Simulation summary

At the DFT (PBEsol) level, a neutral Sc vacancy (VSc) (site 1 of 2) in In2Sc3N5 (space group No. 166) (30-atom supercell, referenced to the pure elements) shows a defect formation enthalpy ΔH_f of 9.14 eV.
At the HSE06@PBE level, the (100) surface of GaAlN2 (space group Pmn21) (7.9 Å film) shows a valence band maximum below the vacuum level of 6.60 eV.
According to r2SCAN+rVV10, substitutional Sn on the Sb site (SnSb) in Zr5SiSb3 (space group No. 193) (with 16.7% tin) has a D(E) averaged from about 0.4 eV below to about 0.4 eV above E_F of 0.411 states/eV per atom.
According to DFT (PBEsol), Sn3HfSe2S6 (space group No. 12) has a theoretical band gap E_g of 0.46 eV.
According to DFT (PBEsol), Si substituting for Sb in Al4PAs2Sb (space group R3m) (1 in 4) has a cell parameter a of 4.020 angstrom, a cell parameter along the c axis of 40.00 angstrom, a doped-site bond distance d_avg, averaged over the 4 nearest neighbours of 2.421 angstrom and a lattice volume change on a per-atom basis of -1.878 %.
At the AM05 level, a (001)-oriented surface of titanium dioxide (space group No. 62) (18.1 Å thin film) (remark: doubtful: it includes the strain energy of another functional's geometry) shows a γ_surf of 0.86 J/m². In experiments on TiO2 (rutile, P42/mnm), the mean surface energy is 2.2 J/m² (calorimetry).
According to DFT (PBE), substitutional F on the C site (FC) in NbTaC (space group No. 12) (doped at 1 in 8, biaxially strained by +1.5% in the (11-20) plane) has a cell parameter a of 5.505 angstrom, a b-axis length of 3.104 angstrom, a cell parameter along the c axis of 10.09 angstrom, a doped-site bond distance d_avg, averaged over the 6 nearest neighbours of 2.341 angstrom and a lattice volume change on a per-atom basis of 0.013 %.
According to DFT (PBE), B substituting for N in HfNb3C2N2 (space group P-6m2) (1 in 8) has a D(E) averaged from about 0.4 eV below to about 0.4 eV above E_F of 0.378 states/eV per atom.